r²SCAN gives a Pd3 Pt2 Y1(0001) slab [R-3m] (7.0 Å slab) an E_vac − EF of 4.21 eV.
r²SCAN predicts that a neutral O-site vacancy (V_{O}) (next to 1 Ag and 3 Ga) in Ag2 Cr1 Ga1 O4 [C2/m] (simulation box of 32 atoms) has a total magnetic moment per cell of 0.000 Bohr magnetons and a maximum spin magnetic moment on a single atom of 2.540 Bohr magnetons.
LDA gives an Al1 Ge1 Sc1(100) slab [P4/nmm] (7.7 Å slab) (remark: doubtful: it includes the strain energy of another functional's geometry) a surface formation energy of 1.41 J m⁻².
r²SCAN predicts that the (10-10) surface of LiYbCu2P2 [P-3m1] (6.8 Å film) (remark: doubtful) has an E_vac − EF of 4.85 eV.
r²SCAN predicts that a substitutional Co impurity at the Bi site (Co_{Bi}) in trirutile-type MgBi2O6 (1 of 8 replaced) has a ΔE_sub of 1.91 eV.
LDA predicts that the (100) surface of LaRuNiGa2 [P4/nmm] (8.7 Å film) (remark: doubtful) has a DOS within ~0.2 eV of EF of 0.615 states/eV per atom.
vdW-DF-cx gives the (111) surface of RhNi3 [Pm-3m] (4.1 Å film) an E_vac − EF of 4.92 eV.
HISS gives an In3 Sn1(111) slab [Pm-3m] (13.6 Å slab) (remark: doubtful: it includes the strain energy of another functional's geometry) a surface formation energy of 0.42 J m⁻².